Calculated properties

orthorhombic HgZn2Te3 (#44)
functional: LDA
v_t (polycrystal): 1.799 km s⁻¹
θ_D^el: 194.4 K

trigonal MgZn3S4 (#156), neutral V_Zn center (site 5 of 6), 48-atom cell
functional: MS0
largest on-site spin moment: 0.271 Bohr magnetons

cubic Laves phase NbCo2
functional: HSE06
electronic density of states near the Fermi level (within about 0.4 eV): 0.872 states/eV per atom

monoclinic Tl2PdHgCl6 (#12), (010)-oriented surface, 10.2 Å film
functional: r2SCAN
calculated min. direct gap: 1.591 eV

tetragonal HfTiGe (#139)
functional: r2SCAN+SOC
formation energy: -0.73 eV atom⁻¹

rhombohedral Ti4Bi3Sb (#146)
functional: LDA
remark: doubtful: it includes the strain energy of another functional's geometry
excess enthalpy over a mechanical mixture of P213 TiBi and P213 TiSb: 6.250 meV per atom

awaruite (Ni3Fe), (311)-oriented surface, 6.3 Å film
functional: SevenNet-l3i5 (machine-learned potential)
surface energy σ: 2.43 J/m²

monoclinic Ti3SnO8 (#3)
functional: r2SCAN
excess enthalpy over a mechanical mixture of Pbcn TiO2 and Pbcn SnO2: 13.02 meV per atom

AgCuAl2Se4 (I-42m)
functional: HISS+SOC
calculated electronic band gap: 2.15 eV

Hf2Ni4ZnAl (P-3m1), (10-10) surface, 10.5 Å film
functional: HSE03
electron work function: 3.75 eV

orthorhombic Zr6IrCu5 (#65)
functional: PBEsol
calculated electronic band gap: 0.00 eV

Mg2YBiO6 (R3), W substituting for Bi, 1 in 4
functional: HSE06
calculated widest gap in the density of states around E_F: 2.887 eV
calculated gap between the highest occupied and lowest unoccupied levels: 0.000 eV